Relaxed structures from a DFT study of these cases:
- Si on Ga's site with added H near the interface of Al2O3 on GaN(0001)
- Si on Ga's site near the interface of Al2O3 on GaN(0001)

They can include metastable forms and reference structures, such as a clean host or a free molecule. Learned potentials proposed many of the starting structures, and made any amorphous part.

A periodic cell (Al52Ga74H5N75O79Si, charge +2), relaxed in r2SCAN:
286
Lattice="11.4785 0 0 -0.4415 11.47 0 -0.3313 -0.3754 23.6772" pbc="T T T"
N 7.861 5.498 0.044
N 8.737 2.459 0.122
N 2.525 4.006 0.072
N 10.953 4.783 0.139
N 0.797 10.09 0.052
N 6.537 0.171 0.243
N 0.334 1.687 0.203
N 4.749 6.266 0.185
N 6.962 8.556 0.158
N 3.902 9.363 0.195
N 1.681 7.059 0.261
N 10.044 7.834 0.3
N 9.157 10.895 0.295
Ga 5.159 1.485 0.674
Ga 2.157 2.197 0.703
Ga 7.351 3.739 0.682
Ga 10.472 3.004 0.782
Ga 4.311 4.463 0.752
Ga 1.227 5.238 0.808
Ga 9.573 6.003 0.811
Ga 6.558 6.751 0.781
Ga 3.478 7.572 0.827
Ga 0.341 8.355 0.84
Ga 5.666 9.826 0.835
Ga 2.547 10.629 0.751
Ga 10.967 11.337 0.812
Ga 8.296 0.731 0.861
Ga 8.682 9.087 0.891
N 5.179 1.431 2.671
N 2.106 2.191 2.68
N 10.496 2.96 2.736
N 7.391 3.718 2.685
N 4.301 4.477 2.72
N 6.527 6.776 2.745
N 2.537 10.612 2.718
N 8.283 0.68 2.791
N 1.222 5.249 2.753
N 9.606 6.003 2.765
N 3.431 7.552 2.766
N 0.348 8.317 2.78
N 8.717 9.081 2.819
N 5.643 9.842 2.775
N 10.948 11.363 2.755
Ga 3.427 0.924 3.344
Ga 5.635 3.202 3.335
Ga 6.5 0.174 3.369
Ga 0.349 1.685 3.363
Ga 8.719 2.473 3.376
Ga 2.544 3.962 3.362
Ga 10.936 4.736 3.39
Ga 7.834 5.484 3.367
Ga 4.757 6.259 3.356
Ga 1.668 7.028 3.392
Ga 10.05 7.79 3.39
Ga 6.95 8.556 3.411
Ga 3.863 9.345 3.376
Ga 0.792 10.1 3.4
Ga 9.173 10.872 3.405
N 6.507 0.158 5.327
N 3.413 0.908 5.314
N 0.337 1.664 5.331
N 8.728 2.445 5.341
N 5.636 3.198 5.305
N 2.53 3.956 5.331
N 7.839 5.489 5.329
N 4.748 6.264 5.319
N 1.655 7.013 5.348
N 3.855 9.332 5.337
N 10.931 4.722 5.356
N 10.049 7.78 5.352
N 6.956 8.562 5.365
N 0.775 10.08 5.351
N 9.174 10.854 5.366
Ga 5.175 1.422 5.947
Ga 4.307 4.472 5.922
Ga 6.517 6.765 5.947
Ga 3.422 7.539 5.945
Ga 8.274 0.656 5.962
Ga 2.094 2.172 5.972
Ga 10.496 2.932 5.979
Ga 7.395 3.709 5.96
Ga 1.214 5.231 5.98
Ga 9.599 5.995 5.966
Ga 0.335 8.294 5.961
Ga 8.734 9.063 5.976
Ga 5.622 9.848 5.956
Ga 2.531 10.601 5.975
Ga 10.943 11.355 5.989
N 8.276 0.631 7.927
N 5.157 1.413 7.904
N 2.082 2.159 7.945
N 7.403 3.702 7.927
N 4.303 4.474 7.875
N 9.594 5.988 7.941
N 6.52 6.773 7.903
N 3.406 7.537 7.911
N 0.334 8.273 7.928
N 5.614 9.851 7.915
N 2.505 10.583 7.945
N 10.504 2.906 7.953
N 1.2 5.225 7.973
N 8.751 9.046 7.956
N -0.521 11.321 7.966
Ga 5.616 3.194 8.507
Ga 2.562 3.94 8.523
Ga 4.747 6.261 8.483
Ga 1.657 7.021 8.538
Ga 6.943 8.572 8.497
Ga 3.85 9.326 8.533
Ga 6.492 0.172 8.559
Ga 3.409 0.888 8.578
Ga 0.335 1.621 8.62
Ga 8.723 2.409 8.55
Ga 10.888 4.699 8.57
Ga 7.822 5.495 8.56
Ga 10.072 7.749 8.55
Ga 0.771 10.022 8.606
Ga 9.18 10.852 8.561
N 5.607 3.211 10.446
N 4.733 6.292 10.415
N 6.965 8.613 10.445
N 6.46 0.222 10.518
N 3.367 0.853 10.542
N 8.728 2.391 10.506
N 2.579 3.947 10.487
N 7.805 5.515 10.54
N 3.834 9.334 10.477
N 9.209 10.829 10.523
N 0.327 1.545 10.627
N 10.853 4.689 10.556
N 1.579 7.06 10.582
N 10.192 7.744 10.598
N 0.748 9.804 10.655
Ga 8.756 9.044 10.948
Ga 7.378 3.676 11.039
Ga 1.196 5.168 10.976
Ga 10.47 2.862 11.15
Ga 4.355 4.521 11.067
Ga 6.469 6.827 11.091
Ga 3.46 7.566 11.089
Ga 5.604 9.899 11.073
Ga 8.253 0.613 11.183
Ga 5.102 1.485 11.187
Ga 2.101 2.163 11.156
Si 0.34 8.154 11.221
Ga 2.521 10.538 11.226
Ga 9.537 5.963 11.278
Ga -0.531 11.192 11.322
H 8.31 0.398 12.72
O 1.132 4.986 12.81
O 7.317 3.321 12.859
O 4.807 4.789 12.896
O 6.523 7.375 12.854
O 3.846 7.514 12.89
O 0.285 7.82 12.897
O 8.891 9.028 12.924
O 5.285 10.03 12.882
O 4.691 1.962 12.981
O 1.849 2.388 12.982
O 10.424 2.99 13.088
O 9.083 6.204 13.122
O -0.304 10.649 13.134
O 2.513 10.779 13.087
H 8.469 9.87 13.178
Al 5.619 3.319 13.747
Al 0.583 3.522 13.753
Al 8.027 7.56 13.77
Al 5.234 8.433 13.819
Al 8.744 2.932 13.889
Al 4.058 6.065 13.904
Al 0.897 6.372 13.856
Al 4.114 10.97 13.99
Al 10.592 9.226 14.237
Al 1.14 11.081 14.329
Al 2.968 2.343 14.391
O 8.68 1.358 14.737
O 2.443 6.212 14.726
O -0.214 5.325 14.838
Al 9.448 5.785 14.912
O 6.943 8.678 14.853
O 5.596 0.513 15.011
O 4.156 3.61 14.97
O 4.246 9.477 14.994
O 3.144 0.676 15.138
O 8.993 4.095 15.134
O 5.056 6.889 15.08
O 9.701 7.718 15.05
O 0.468 0.711 15.237
O 6.696 3.025 15.213
O 0.691 9.5 15.21
O 9.382 10.302 15.18
O 1.455 3.08 15.271
Al 10.175 0.56 15.389
O 7.566 6.067 15.502
Al 7.065 1.224 15.609
Al 7.93 9.68 15.98
Al 6.474 7.359 16.14
Al 7.483 4.309 16.229
Al 4.557 0.879 16.514
Al 2.494 6.558 16.464
Al 0.701 2.054 16.623
O 7.279 11.146 16.593
Al 4.342 3.995 16.701
Al -0.075 5.228 16.659
Al 4.104 9.231 16.693
O 10.363 1.619 16.777
O 0.768 6.766 16.822
O 2.672 8.252 16.832
O 9.758 5.888 16.89
Al 0.952 8.889 16.893
Al 9.594 7.651 17.089
O 7.948 8.281 17.066
O 6.188 1.506 17.215
O 3.833 2.392 17.256
O 5.938 4.619 17.306
O 3.199 5.235 17.372
O 5.35 8.11 17.365
O 10.705 8.976 17.423
O 0.198 3.7 17.454
O 4.024 10.814 17.487
O 8.52 3.894 17.718
Al 9.518 2.502 18.014
Al 7.145 0.414 18.112
O 1.549 1.428 18.104
O 1.523 9.817 18.437
Al 9.062 5.39 18.704
O 8.513 1.228 18.754
Al 3.31 2.336 18.955
O 9.67 7.211 18.971
Al 5.075 7.712 19.081
Al 10.305 9.41 19.114
Al 1.57 -0.018 19.165
Al 5.897 4.669 19.169
Al 0.347 3.531 19.347
O 5.929 10.835 19.285
O -0.61 11.106 19.287
O 10.579 2.276 19.436
O 2.172 3.702 19.364
O 10.729 5.005 19.378
Al 2.933 5.352 19.385
O 4.648 6.035 19.379
O 1.66 6.663 19.432
O 3.747 8.848 19.428
O 8.698 10.167 19.358
Al 4.119 10.682 19.402
O 3.401 0.612 19.591
O 4.832 3.29 19.635
Al 9.89 0.578 19.693
O 7.537 5.215 19.695
Al 1.939 8.468 19.655
Al -0.213 6.695 19.827
O 6.509 8.127 19.941
Al 7.136 9.717 19.886
O 0.09 8.52 20.065
O 1.591 -0.285 21.125
O 6.739 2.098 21.334
O 0.537 3.665 21.287
O 3.049 5.168 21.302
O 3.98 10.635 21.34
O 9.348 0.665 21.417
O 3.416 2.302 21.538
Al 5.247 2.954 21.545
O 5.802 4.788 21.53
O 10.762 6.32 21.548
O 2.031 8.65 21.472
O 8.967 3.87 21.578
Al 3.161 0.471 21.686
Al 7.599 5.141 21.657
O 8.019 6.931 21.726
O 4.83 7.651 21.737
O 7.26 9.776 21.651
O 10.037 9.281 21.752
Al 0.48 9.607 21.787
Al 8.345 2.151 21.916
Al 2.239 3.661 21.853
Al 10.609 4.522 21.943
Al 6.634 8.085 21.897
Al 4.481 5.908 22.007
Al 3.659 9.009 22.019
Al 9.623 7.54 22.153
Al 8.78 10.504 22.153
H 6.245 -0.237 22.899
H -0.023 1.288 22.859
H 1.351 6.71 22.917
N 3.089 0.515 23.655
N 5.262 2.866 23.651

A periodic cell (Al52Ga74H5N75O79Si, charge +2), relaxed in r2SCAN:
286
Lattice="11.4785 0 0 -0.4415 11.47 0 -0.3313 -0.3754 23.6772" pbc="T T T"
N 7.852 5.494 0.042
N 0.79 10.084 0.044
N 8.735 2.453 0.122
N 2.521 4.009 0.073
N 10.947 4.782 0.126
N 6.532 0.168 0.239
N 0.331 1.685 0.2
N 4.738 6.263 0.18
N 6.953 8.551 0.155
N 3.891 9.358 0.19
N 1.674 7.059 0.264
N 10.035 7.829 0.31
N 9.15 10.887 0.297
Ga 5.154 1.481 0.673
Ga 2.152 2.198 0.702
Ga 7.349 3.735 0.681
Ga 2.539 10.627 0.748
Ga 10.47 3.006 0.778
Ga 4.305 4.464 0.756
Ga 1.217 5.238 0.806
Ga 9.568 5.996 0.81
Ga 6.549 6.746 0.778
Ga 3.47 7.569 0.831
Ga 0.335 8.353 0.845
Ga 5.657 9.823 0.829
Ga 10.962 11.334 0.807
Ga 8.293 0.728 0.862
Ga 8.673 9.082 0.896
N 5.18 1.435 2.668
N 2.107 2.196 2.679
N 10.499 2.965 2.733
N 7.391 3.722 2.684
N 4.301 4.482 2.722
N 6.526 6.779 2.742
N 2.536 10.616 2.715
N 8.284 0.683 2.791
N 1.222 5.254 2.754
N 9.607 6.004 2.764
N 3.431 7.555 2.77
N 0.349 8.322 2.783
N 8.717 9.083 2.82
N 5.642 9.845 2.77
N 10.95 11.367 2.751
Ga 3.427 0.929 3.343
Ga 5.636 3.206 3.334
Ga 6.502 0.176 3.367
Ga 0.35 1.689 3.363
Ga 8.722 2.477 3.373
Ga 2.543 3.968 3.364
Ga 10.937 4.741 3.395
Ga 7.836 5.49 3.367
Ga 4.759 6.264 3.361
Ga 1.668 7.033 3.398
Ga 10.051 7.792 3.392
Ga 6.951 8.56 3.41
Ga 3.864 9.351 3.376
Ga 0.793 10.105 3.403
Ga 9.177 10.875 3.405
N 6.515 0.166 5.323
N 3.418 0.917 5.313
N 0.344 1.673 5.333
N 8.738 2.456 5.337
N 5.64 3.209 5.303
N 2.535 3.969 5.335
N 7.848 5.502 5.328
N 4.757 6.276 5.323
N 3.862 9.343 5.338
N 10.939 4.734 5.363
N 1.662 7.023 5.357
N 10.057 7.789 5.352
N 6.967 8.572 5.361
N 0.782 10.09 5.354
N 9.186 10.862 5.363
Ga 5.181 1.429 5.943
Ga 4.314 4.484 5.924
Ga 3.432 7.552 5.948
Ga 8.286 0.665 5.956
Ga 2.101 2.183 5.973
Ga 10.505 2.943 5.98
Ga 7.403 3.722 5.952
Ga 1.221 5.243 5.99
Ga 9.607 6.009 5.975
Ga 6.529 6.78 5.952
Ga 0.339 8.306 5.968
Ga 8.745 9.073 5.981
Ga 5.635 9.854 5.957
Ga 2.537 10.612 5.979
Ga 10.95 11.365 5.998
N 8.296 0.646 7.914
N 5.167 1.424 7.898
N 2.094 2.179 7.947
N 7.413 3.722 7.912
N 4.313 4.493 7.88
N 6.539 6.796 7.907
N 3.425 7.557 7.915
N 0.344 8.29 7.933
N 5.638 9.858 7.913
N 2.516 10.599 7.949
N 10.519 2.925 7.957
N 1.212 5.244 7.998
N 9.608 6.008 7.951
N 8.776 9.061 7.952
N -0.506 11.337 7.977
Ga 6.515 0.183 8.541
Ga 8.73 2.427 8.534
Ga 5.633 3.205 8.491
Ga 2.577 3.951 8.529
Ga 4.769 6.282 8.483
Ga 1.674 7.053 8.535
Ga 6.981 8.595 8.52
Ga 3.872 9.352 8.533
Ga 3.417 0.905 8.579
Ga 0.351 1.638 8.627
Ga 10.89 4.716 8.578
Ga 7.834 5.51 8.561
Ga 10.085 7.771 8.587
Ga 0.783 10.034 8.623
Ga 9.191 10.861 8.576
N 5.623 3.222 10.425
N 4.766 6.314 10.419
N 6.494 0.234 10.486
N 3.37 0.881 10.543
N 8.732 2.43 10.475
N 2.587 3.975 10.519
N 7.818 5.531 10.535
N 7.018 8.646 10.464
N 3.862 9.372 10.476
N 9.223 10.866 10.527
N 0.35 1.576 10.637
N 10.868 4.708 10.597
N 1.616 7.086 10.59
N 10.227 7.75 10.609
N 0.765 9.81 10.681
Ga 1.195 5.22 10.898
Ga 7.386 3.698 11.041
Ga 4.392 4.537 11.034
Ga 5.141 1.477 11.149
Ga 10.463 2.864 11.137
Ga 6.509 6.865 11.089
Ga 3.499 7.604 11.079
Ga 8.798 9.102 11.099
Ga 5.647 9.922 11.064
Ga 8.273 0.651 11.181
Ga 2.114 2.182 11.199
Ga 2.533 10.563 11.23
Ga 9.535 5.996 11.298
Si 0.36 8.15 11.266
Ga -0.524 11.22 11.318
H 8.32 0.591 12.714
O 1.246 5.004 12.849
O 4.792 1.83 12.942
O 7.279 3.329 12.857
O 4.77 4.734 12.898
O 6.581 7.399 12.86
O 3.965 7.584 12.859
O 0.34 7.777 12.94
O 9.086 8.979 12.93
O 5.342 10.086 12.876
O 1.822 2.481 13.045
H 2.175 4.752 12.971
O 10.356 2.938 13.072
O 9.02 6.145 13.131
O -0.284 10.736 13.124
O 2.529 10.831 13.091
Al 5.582 3.231 13.743
Al 8.146 7.689 13.676
Al 0.418 3.505 13.829
Al 4.212 6.136 13.832
Al 5.325 8.501 13.816
Al 8.67 2.882 13.89
Al 4.15 11.007 13.936
Al 10.493 9.298 14.126
Al 0.869 6.464 14.158
Al 1.126 11.134 14.315
Al 2.815 2.369 14.545
O 2.6 6.134 14.587
O -0.315 5.111 14.659
O 8.632 1.323 14.767
Al 9.341 5.724 14.899
O 6.982 8.672 14.854
O 4.124 3.51 14.985
O 4.263 9.494 14.971
O 5.529 0.516 15.061
O 5.105 6.909 15.096
O 9.701 7.65 15.053
O 3.042 0.711 15.202
O 0.426 0.781 15.221
O 6.657 2.984 15.218
O 8.942 4.024 15.157
O 0.678 9.578 15.173
O 9.425 10.298 15.272
Al 10.141 0.561 15.399
O 1.345 3.149 15.351
Al 7.02 1.195 15.639
O 7.566 5.986 15.677
Al 7.938 9.69 15.978
Al 6.527 7.363 16.149
O 0.821 6.615 16.189
Al 7.439 4.246 16.276
Al 2.593 6.544 16.323
Al 4.501 0.869 16.542
Al -0.051 5.08 16.494
O 7.226 11.123 16.606
Al 0.631 2.023 16.685
Al 4.32 3.955 16.709
Al 4.104 9.216 16.667
O 10.313 1.586 16.816
O 2.629 8.237 16.8
Al 0.998 9.085 16.844
O 9.87 5.84 16.885
Al 9.63 7.607 16.996
O 7.994 8.288 17.063
O 6.145 1.492 17.25
O 3.78 2.377 17.3
O 5.898 4.536 17.341
O 3.178 5.232 17.325
O 5.353 8.107 17.356
O 10.808 8.856 17.42
O 0.143 3.675 17.501
O 3.987 10.787 17.486
O 8.508 3.878 17.744
Al 7.108 0.392 18.129
O 1.49 1.409 18.135
Al 9.483 2.478 18.058
O 1.542 9.857 18.433
Al 9.064 5.375 18.699
O 8.478 1.198 18.782
Al 3.327 2.344 19.021
O 9.667 7.194 18.95
Al 5.06 7.694 19.067
Al 10.278 9.342 19.082
Al 1.536 -0.015 19.198
Al 5.88 4.652 19.187
Al 2.893 5.359 19.343
O 1.592 6.658 19.301
O 8.679 10.124 19.331
O 5.897 10.799 19.289
O -0.636 11.048 19.265
Al 0.321 3.505 19.376
O 2.156 3.705 19.354
O 4.615 6.018 19.355
O 3.719 8.815 19.407
Al 4.084 10.655 19.395
O 10.558 2.236 19.464
O 10.684 4.967 19.464
O 3.385 0.606 19.604
Al 1.91 8.458 19.624
Al 9.87 0.526 19.69
O 4.833 3.268 19.668
O 7.523 5.211 19.695
Al -0.249 6.68 19.831
O 6.49 8.097 19.937
Al 7.119 9.686 19.875
O 0.079 8.51 20.06
O 1.567 -0.295 21.125
O 6.731 2.083 21.347
O 0.531 3.639 21.298
O 3.008 5.194 21.281
O 3.949 10.611 21.331
O 9.334 0.636 21.416
O 2.014 8.62 21.448
O 3.392 2.302 21.527
O 5.783 4.788 21.524
Al 5.245 2.944 21.564
O 8.951 3.859 21.581
O 10.768 6.332 21.565
O 7.25 9.756 21.64
Al 3.145 0.462 21.683
Al 7.588 5.134 21.653
O 8.013 6.922 21.726
O 4.815 7.642 21.732
O 10.023 9.265 21.754
Al 0.461 9.586 21.778
Al 8.342 2.136 21.915
Al 2.228 3.671 21.856
Al 10.596 4.521 21.919
Al 6.621 8.07 21.896
Al 4.455 5.903 22
Al 3.636 8.989 22.015
Al 9.612 7.533 22.167
Al 8.765 10.483 22.158
H 6.242 -0.237 22.895
H -0.025 1.289 22.856
H 1.342 6.711 22.921
N 3.083 0.514 23.65
N 5.254 2.864 23.65

A periodic cell (Al52Ga74H5N75O79Si, charge +2), relaxed in HSE06:
286
Lattice="11.4785 0 0 -0.4415 11.47 0 -0.3313 -0.3754 23.6772" pbc="T T T"
N 7.858 5.498 0.048
N 8.738 2.459 0.132
N 2.524 4.004 0.082
N 10.956 4.783 0.141
N 0.798 10.091 0.055
N 0.336 1.688 0.213
N 4.75 6.267 0.181
N 6.96 8.558 0.164
N 3.902 9.364 0.197
N 6.538 0.171 0.253
N 1.683 7.06 0.269
N 10.045 7.834 0.299
N 9.158 10.896 0.293
Ga 5.16 1.485 0.684
Ga 2.159 2.195 0.713
Ga 7.351 3.739 0.687
Ga 10.474 3.006 0.788
Ga 4.312 4.466 0.754
Ga 1.228 5.239 0.812
Ga 9.574 6.004 0.808
Ga 6.557 6.752 0.781
Ga 3.481 7.572 0.83
Ga 0.342 8.356 0.842
Ga 5.665 9.827 0.841
Ga 2.548 10.628 0.757
Ga 10.966 11.337 0.814
Ga 8.298 0.73 0.867
Ga 8.684 9.088 0.89
N 5.184 1.434 2.681
N 2.113 2.192 2.69
N 10.5 2.963 2.742
N 7.395 3.722 2.693
N 4.307 4.482 2.725
N 6.531 6.78 2.747
N 2.543 10.614 2.725
N 8.287 0.683 2.797
N 1.228 5.252 2.758
N 9.61 6.006 2.763
N 3.438 7.556 2.772
N 0.352 8.321 2.782
N 8.721 9.085 2.818
N 5.646 9.846 2.781
N 10.952 11.365 2.759
Ga 5.639 3.206 3.34
Ga 6.506 0.176 3.378
Ga 3.433 0.926 3.353
Ga 0.354 1.687 3.368
Ga 8.723 2.475 3.381
Ga 2.55 3.965 3.366
Ga 10.939 4.741 3.39
Ga 7.839 5.49 3.369
Ga 4.764 6.263 3.362
Ga 1.673 7.033 3.394
Ga 10.053 7.794 3.389
Ga 6.956 8.56 3.414
Ga 3.869 9.349 3.384
Ga 0.796 10.104 3.404
Ga 9.177 10.875 3.41
N 6.515 0.163 5.336
N 3.424 0.913 5.324
N 0.346 1.67 5.337
N 8.735 2.449 5.347
N 5.642 3.203 5.313
N 2.542 3.961 5.336
N 7.847 5.497 5.333
N 4.759 6.271 5.328
N 10.056 7.787 5.349
N 3.867 9.339 5.349
N 10.937 4.729 5.354
N 1.665 7.02 5.352
N 6.965 8.571 5.368
N 0.784 10.087 5.356
N 9.181 10.861 5.369
Ga 4.318 4.478 5.928
Ga 3.433 7.547 5.947
Ga 8.282 0.66 5.973
Ga 5.186 1.426 5.958
Ga 2.104 2.177 5.976
Ga 10.505 2.94 5.976
Ga 7.403 3.718 5.961
Ga 1.221 5.234 5.974
Ga 9.609 6.004 5.968
Ga 6.53 6.777 5.954
Ga 0.34 8.301 5.959
Ga 8.744 9.07 5.981
Ga 5.636 9.854 5.971
Ga 2.54 10.607 5.982
Ga 10.948 11.36 5.994
N 8.283 0.638 7.94
N 5.171 1.419 7.92
N 10.516 2.919 7.948
N 7.411 3.715 7.927
N 4.319 4.485 7.887
N 9.609 6 7.94
N 6.539 6.792 7.913
N 3.42 7.547 7.918
N 0.342 8.281 7.923
N 5.634 9.86 7.936
N 2.097 2.166 7.952
N 1.211 5.227 7.964
N 8.768 9.056 7.952
N 2.518 10.592 7.956
N -0.515 11.327 7.97
Ga 8.736 2.422 8.539
Ga 5.632 3.199 8.511
Ga 2.572 3.951 8.521
Ga 4.77 6.275 8.477
Ga 1.659 7.022 8.511
Ga 6.978 8.59 8.527
Ga 3.868 9.34 8.533
Ga 6.504 0.181 8.589
Ga 3.422 0.896 8.587
Ga 0.342 1.63 8.61
Ga 10.899 4.711 8.571
Ga 7.841 5.507 8.559
Ga 10.078 7.764 8.569
Ga 0.778 10.026 8.605
Ga 9.187 10.852 8.581
N 4.761 6.315 10.424
N 8.743 2.422 10.483
N 5.624 3.217 10.459
N 2.598 3.963 10.49
N 7.824 5.526 10.537
N 1.602 7.053 10.548
N 7.012 8.637 10.472
N 3.852 9.34 10.492
N 9.214 10.852 10.533
N 6.461 0.234 10.567
N 3.38 0.863 10.566
N 0.337 1.561 10.609
N 10.872 4.701 10.561
N 10.218 7.745 10.583
N 0.764 9.804 10.653
Ga 7.404 3.693 11.032
Ga 1.207 5.172 10.992
Ga 3.453 7.559 10.99
Ga 2.1 2.178 11.139
Ga 10.481 2.874 11.135
Ga 4.375 4.538 11.051
Ga 6.511 6.848 11.089
Ga 8.796 9.087 11.105
Ga 5.638 9.892 11.098
Ga 8.278 0.648 11.193
Ga 5.099 1.511 11.216
Si 0.355 8.141 11.202
Ga 2.524 10.542 11.227
Ga 9.554 5.984 11.291
Ga -0.529 11.21 11.312
H 8.36 0.603 12.733
O 4.901 4.848 12.843
O 1.152 4.962 12.831
O 7.348 3.322 12.861
O 6.567 7.382 12.855
O 3.762 7.468 12.928
O 0.386 7.768 12.851
O 9.075 8.951 12.932
O 5.275 9.938 12.905
O 4.624 2.111 13.039
O 1.852 2.373 12.964
O 10.443 2.972 13.082
O 9.068 6.15 13.138
O -0.281 10.708 13.114
O 2.532 10.719 13.107
H 3.069 7.951 13.401
Al 5.692 3.398 13.708
Al 0.599 3.487 13.75
Al 8.143 7.658 13.692
Al 8.781 2.907 13.875
Al 0.843 6.335 13.874
Al 5.365 8.367 13.884
Al 4.121 10.858 14.011
Al 4.065 5.771 14.125
Al 10.46 9.301 14.153
Al 3.033 2.372 14.322
Al 1.112 11.091 14.316
O 2.411 6.266 14.749
O 8.666 1.368 14.773
O -0.259 5.301 14.848
O 4.104 3.953 14.94
Al 9.37 5.76 14.938
O 6.964 8.632 14.87
O 5.587 0.462 14.97
O 4.24 9.372 15
O 3.155 0.713 15.119
O 8.951 4.051 15.146
O 5.088 6.846 15.058
O 9.651 7.691 15.083
O 0.466 0.739 15.229
O 6.595 3.017 15.231
O 0.641 9.517 15.178
O 9.396 10.325 15.24
O 1.504 3.085 15.251
Al 10.173 0.57 15.409
Al 7.041 1.196 15.588
O 7.538 5.984 15.622
Al 7.942 9.662 15.969
Al 6.503 7.323 16.167
Al 7.454 4.262 16.272
Al 4.544 0.86 16.482
Al 2.415 6.565 16.509
Al 0.724 2.064 16.605
O 7.247 11.115 16.571
Al 4.338 4.052 16.731
Al -0.119 5.209 16.661
Al 4.084 9.189 16.718
O 10.386 1.625 16.785
O 0.709 6.744 16.846
O 2.613 8.263 16.827
O 9.728 5.86 16.914
Al 0.908 8.941 16.867
Al 9.584 7.635 17.079
O 7.938 8.283 17.087
O 6.168 1.465 17.191
O 3.838 2.42 17.183
O 0.211 3.693 17.447
O 5.923 4.594 17.366
O 3.186 5.273 17.401
O 5.326 8.057 17.366
O 10.684 8.972 17.429
O 4.011 10.796 17.461
O 8.509 3.863 17.743
Al 9.52 2.483 18.015
Al 7.141 0.385 18.086
O 1.577 1.437 18.094
O 1.503 9.831 18.431
O 8.514 1.197 18.729
Al 9.054 5.378 18.706
Al 3.288 2.33 18.897
O 9.667 7.197 18.972
Al 5.064 7.7 19.094
Al 10.306 9.413 19.115
Al 1.569 -0.011 19.168
Al 5.884 4.656 19.218
Al 0.342 3.527 19.344
O 5.922 10.82 19.269
O -0.612 11.112 19.286
O 10.574 2.268 19.438
O 2.167 3.697 19.357
O 10.726 4.993 19.378
Al 2.92 5.35 19.404
O 4.637 6.029 19.416
O 1.654 6.666 19.439
O 3.734 8.848 19.402
O 8.703 10.163 19.39
Al 4.109 10.68 19.389
O 3.404 0.617 19.57
O 4.807 3.271 19.635
Al 1.923 8.473 19.644
Al 9.88 0.569 19.697
O 7.536 5.204 19.712
Al -0.224 6.69 19.817
O 6.494 8.13 19.95
Al 7.131 9.714 19.891
O 0.083 8.519 20.064
O 1.594 -0.282 21.122
O 6.737 2.11 21.345
O 0.539 3.662 21.288
O 3.041 5.157 21.312
O 3.968 10.632 21.328
O 9.336 0.666 21.419
O 5.796 4.778 21.518
O 10.754 6.316 21.543
O 2.027 8.658 21.462
O 3.414 2.291 21.563
Al 5.234 2.942 21.551
O 8.968 3.867 21.592
Al 3.158 0.468 21.694
Al 7.6 5.137 21.662
O 8.012 6.931 21.734
O 4.822 7.653 21.739
O 7.255 9.773 21.655
O 10.041 9.28 21.761
Al 0.48 9.61 21.788
Al 8.34 2.154 21.928
Al 2.237 3.65 21.861
Al 10.611 4.521 21.942
Al 6.629 8.085 21.904
Al 4.477 5.904 21.999
Al 3.65 9.011 22.02
Al 8.778 10.5 22.15
Al 9.621 7.537 22.151
H 6.247 -0.238 22.912
H -0.021 1.292 22.872
H 1.352 6.709 22.928
N 3.091 0.512 23.666
N 5.262 2.865 23.663
